First-principles data

polar orthorhombic (Pca21) Hf0.5Zr0.5O2 with Ce on 12.5% of the cation sites, (111) thin film, +2% epitaxial strain, one Hf14Zr14Ce4O64 SQS supercell, lowest unconstrained path found for ferroelectric switching of 32 f.u. / LDA (remark: not checked against measurements) / transition-state energy for polarization switching, relative to the initial polar state: 11.1 meV per formula unit